In2GaP2As(010) slab (space group Cm), film thickness 4.1 Å | DFT-LDA | conduction band minimum below the vacuum level 3.63 eV